{"compound": "GeSi2N4(010) surface", "space_group": "P21/m, #11", "system": "film 4.4 angstroms in thickness", "method": "HSE", "E_vac − E_VBM [eV]": 6.65}
{"compound": "PbGeSe2", "space_group": "Pmc21", "method": "DFT-LDA", "E_f [eV/atom]": -0.33}
{"compound": "AgAl5(001) surface", "space_group": "P2/m, #10", "system": "film 13.9 angstroms in thickness", "method": "PBE+D3(BJ)", "remark": "doubtful: it includes the strain energy of another functional's geometry", "surface energy [J/m2]": 1.27}
{"compound": "CdTe", "system": "thin (110)-oriented layer, ~9 Å thick, outermost Te replaced by S", "method": "r²SCAN", "electron affinity χ [eV]": 4.31}
{"compound": "Mg3Au(0001) surface", "space_group": "P63/mmc, #194", "system": "film 4.3 angstroms in thickness", "method": "AM05", "work function [eV]": 2.90}
{"compound": "In4Ga4AsP7", "space_group": "Pm, #6", "method": "revTPSS", "CBM effective mass [m_e]": 0.07}
{"compound": "Sr2HfSnO6(100) surface", "space_group": "I4/m, #87", "system": "film 8.5 angstroms in thickness", "method": "RPBE", "E_vac − E_VBM [eV]": 5.48}
{"compound": "SrPd4Pt", "space_group": "Cmmm, #65", "method": "GGA-PBEsol", "average DOS within approximately ±0.4 eV of the Fermi level [states/eV per atom]": 0.801, "ΔH_mix relative to SrPt5 (P6/mmm) and SrPd5 (P6/mmm) [meV per atom]": -15.93}
{"compound": "Zr2CN", "space_group": "Pmmm, #47", "system": "point defect O_{N}, +3% equibiaxial strain in (100) ∥ cubic {110}, replacing 1 in every 8", "method": "GGA-PBE", "average DOS within approximately ±0.4 eV of the Fermi level [states/eV per atom]": 0.268}
{"compound": "Pd2LiBi(110) surface", "space_group": "P4/mmm, #123", "system": "film 4.8 angstroms in thickness", "method": "GGA-PBEsol", "average nearest-neighbor distance [Å]": 2.629, "geometric slab thickness excluding atomic radii [Å]": 3.167, "smallest interatomic separation [Å]": 2.591}
{"compound": "In3P2Sb", "space_group": "P3m1, #156", "system": "point defect Ge_{Sb}, +2% equibiaxial strain in (0001) ∥ cubic {111}, replacing 1 in every 4", "method": "DFT-LDA", "remark": "doubtful: it includes the strain energy of another functional's geometry", "substitution energy [eV]": 0.72}
{"compound": "zincblende ZnSe(110) surface", "space_group": "F-43m, #216", "system": "film 8.0 angstroms in thickness", "method": "PBE0@PBE", "computed energy gap [eV]": 3.64, "measured": "bulk ZnSe (F-43m): band gap = 2.71 eV (298 K)"}
{"compound": "PdNiGeSi", "space_group": "Pmm2, #25", "method": "GGA-PBEsol", "bulk modulus K [GPa]": 163}
{"compound": "Ga3AlP4", "space_group": "P-4m2, #115", "method": "GGA-PBE", "computed largest spacing between adjacent energy levels near the Fermi level [eV]": 1.620, "computed occupied-unoccupied gap [eV]": 1.620}
{"compound": "Mg5S3Se2", "space_group": "Cm", "system": "(010) surface, 8.2 Å film", "method": "HSE", "computed lowest direct bandgap [eV]": 4.025}
{"compound": "WSTe", "system": "two-dimensional crystal", "method": "GGA-PBE", "computed energy gap [eV]": 1.21}